Simulation summary

Crystal	System	Functional	Remark	Result
β-phase Si$_{3}$N$_{4}$ (0001) surface with areal densities of 6.0 NH$_{2}$/nm² and 6.0 NH/nm²	band of the wag of NH2 bonded to Hf and Si (mixed with the twist of NH2 bonded to Hf and Si; the 2nd highest in wavenumber of 4 such; one mode per cell) at the reacting site after the step N-H* + HfBr4 → N-HfBr3* + HBr, A$_{cell}$ = 1.5 nm²	rev-vdW-DF2	not checked against measurements; the product may have lower forms	I$_{IR}$ per cell (E ⊥ surface) 1.1 km/mol
Cl-terminated Si(111) (one Cl per surface Si atom)	band of the Si-Cl stretch of Cl bonded to Si (one mode per cell), A$_{cell}$ = 1.2 nm²	GGA-PBEsol	not checked against measurements	I$_{IR}$ per cell (E ⊥ surface) 71 km/mol
clean Ir(111) surface	band of the Ir-H stretch of IrH bonded to 9 Ir (one mode per cell) at the reacting site after the step OH* → O* + H* (earlier: OH is adsorbed alone), A$_{cell}$ = 1.0 nm²	r2SCAN+rVV10	not checked against measurements; the product may have lower forms	I$_{IR}$ per cell (E ⊥ surface) 0.3 km/mol
clean Co(0001) surface	band of the in-plane vibration of H bonded to three Co (2 modes per cell) at the reacting site after the step aniline → NHPh* + H* (aniline dissociates at a bond to H), A$_{cell}$ = 0.8 nm²	r2SCAN+rVV10	not checked against measurements; the product may have lower forms	I$_{IR}$ per cell (E ⊥ surface) 0.9 km/mol
hydroxylated α-quartz SiO$_{2}$(0001) with 9.7 geminal Si–OH per nm²	band of the Si-O stretch of OH bonded to Hf and Si (one mode per cell) at the reacting site after the step O-H* + HfCl4 → O-HfCl3* + HCl, A$_{cell}$ = 1.4 nm²	r2SCAN+rVV10	not checked against measurements; the product may have lower forms; less sure, as it couples to atoms that were held	I$_{IR}$ per cell (E ⊥ surface) 41 km/mol
amorphous InGaZnO$_{4}$ with a surface OH density of 6.9 nm⁻²	band of the antisymmetric deformation of CH3 bonded to C (2 modes per cell) at the reacting site before the step O-H* + O-ZnEt* → (O)2Zn* + C2H6 (earlier: ZnEt2 binds at O-H and loses Et as C2H6), A$_{cell}$ = 1.2 nm²	GGA-PBEsol	not checked against measurements; one small patch, and a learned potential made the glass; rough, from few k-points	in-plane IR intensity per cell (x + y) 8.0 km/mol
amine-functionalized monoclinic HfO$_{2}$(001) (3.8 bridging NH$_{2}$ per nm², 3.8 bridging OH per nm²)	band of the bend of OH bonded to two Hf (the 2nd highest in wavenumber of 3 such; one mode per cell) at the reacting site after the step N-H* + MoO2Cl2 → N-MoO2Cl* + HCl, A$_{cell}$ = 1.1 nm²	r2SCAN+rVV10	not checked against measurements; the product may have lower forms	I$_{IR}$ per cell (E ⊥ surface) 0.1 km/mol
AlN(10-10), with one OH on each top Al and one H on each top N	band of the antisymmetric Al-N stretch of NH bonded to three Al (one mode per cell) at the reacting site after the step O-H* + HfCl4 → O-HfCl3* + HCl, 0.9 nm² cell	r2SCAN+rVV10	not checked against measurements; the product may have lower forms	I$_{IR}$ per cell (E ⊥ surface) 1.4 km/mol
clean W(110) surface	band of the symmetric Ru-C stretch of CH bonded to two C and Ru (mixed with the symmetric W-Ru stretch of Ru bonded to five C and four W; one mode per cell) at the reacting site after the step RuCp2 → Ru(C5H5)* + C5H5*, A$_{cell}$ = 1.1 nm²	r2SCAN+rVV10	not checked against measurements; the product may have lower forms	I$_{IR}$ per cell (E ⊥ surface) 0.3 km/mol
bare Mo(110)	band of the antisymmetric C-H stretch of CH3 bonded to C (mixed with the antisymmetric C-H stretch of CH2 bonded to C and Zn; the 2nd highest in wavenumber of 3 such; one mode per cell) at the reacting site after the step ZnEt2 → ZnEt* + Et*, 1.1 nm² cell	GGA-PBEsol	not checked against measurements; the product may have lower forms	I$_{IR}$ per cell (E ⊥ surface) 0.1 km/mol
Ge(100)-(2×1) surface made up of H–Ge–Ge–OH dimers with all OH groups on one side of the row	band of the bend of OH bonded to Ge and Hf (the lower in wavenumber of 2 such; one mode per cell) at the reacting site after the step O-H* + HfCl4 → O-HfCl3* + HCl, A$_{cell}$ = 1.3 nm²	r2SCAN+rVV10	not checked against measurements; the product may have lower forms	I$_{IR}$ per cell (E ⊥ surface) 1.3 km/mol
clean Al(111) surface	band of the rock of CH3 bonded to N (the highest in wavenumber of 4 such; one mode per cell) at the reacting site after the step SiMe3(NMe2) → SiMe3* + NMe2*, A$_{cell}$ = 1.1 nm²	rev-vdW-DF2	not checked against measurements; the product may have lower forms	I$_{IR}$ per cell (E ⊥ surface) 3.2 km/mol
Ru(0001) covered by a quarter monolayer of hcp-hollow O in a (2×2) structure	band of the bend of CH bonded to two C and Ru (the 6th highest in wavenumber of 7 such; 4 modes per cell) at the reacting site after the step RuCp2 → Ru(C5H5)* + C5H5*, A$_{cell}$ = 1.0 nm²	r2SCAN+rVV10	not checked against measurements; the product may have lower forms	I$_{IR}$ per cell (E ⊥ surface) 0.5 km/mol